Computed values

According to PBEsol, ScAgGa (Imm2) has a K$_0$ of 96 GPa.